Computed values

compound, case, functional, remark, mass-weighted displacement ΔQ between the charge states (-1/-2) [amu^½ Å], largest displacement of an atom between the charge states (-1/-2) [Å]
elemental silicon-I, "C–Zn defect pair (C_i–Zn_Si), spin state with total moment 1 μB for defect charge -1 and 0 μB for defect charge -2, metastable form of the defect at charge -1", HISS, the same atoms are lower as another defect, 0.97, 0.10